Calculated properties

- F-43m InP(110) on Fm-3m CaTe(100): r2SCAN+rVV10 interfacial work of separation 0.363 J/m^2, shortest distance across the interface 2.88 Å, interfacial dipole 0.811 eV
- aluminum(100)/strontium sulfide (100) interface: r2SCAN+rVV10 (remark: this method failed a lab check: work of separation) interfacial work of separation 0.546 J/m^2
- Ti$_{3}$AlC(100)/silver(100) interface: r2SCAN+rVV10 interfacial work of separation 2.88 J/m^2, shortest distance across the interface 2.83 Å, Φ(Ti$_{3}$AlC) − Φ(Ag) -0.385 eV
- Cu3Nb on amorphous SiO2: r2SCAN with HSE06 band edges (remark: a learned potential made the glass; doubtful) p-type SBH 5.07 eV
- hexagonal zinc sulfide (0001)A [4H polytype]/xenon(111) interface: r2SCAN+rVV10 interfacial work of separation 0.113 J/m^2, shortest distance across the interface 3.81 Å, interfacial dipole 0.175 eV
- film of tungsten diboride (0001) on aluminum fluoride (01-12): r2SCAN+rVV10 with HSE06 band edges (remark: this method failed a lab check: a barrier's change between two metals on one substrate) n-type SBH 2.65 eV, p-type SBH 8.10 eV
- titanium(10-11)/MgMoN$_{2}$(10-10) interface, coincidence cell 2: r2SCAN+rVV10 shortest distance across the interface 2.03 Å, interfacial dipole 0.728 eV
- cubic strontium zirconate (110)/MgTe$_{2}$O$_{5}$(110) interface, coincidence cell 2: r2SCAN+rVV10 interfacial work of separation 1.49 J/m^2, shortest distance across the interface 1.88 Å, interfacial dipole -0.602 eV